Computed values

Within HSE, Sn₂Pb₂Se₂TeS in Cm, monoclinic (remark: doubtful) is found to have a conduction-band effective mass of 0.14 m₀.
CdAs2PbO6 in R3 was studied in r²SCAN, where its ΔHf equals -1.2 eV/atom.